First-principles data

Calculations on the NiNbTa (1 0 0) surface in Fddd, #70 (d_slab = 5.0 Å) with PBEsol yield a DOS within ~0.2 eV of E_F of 1.279 states/eV per atom.